Li8Sr2Cu3N5 [Cmmm] by DFT (r2SCAN) => E_form -0.5 eV per atom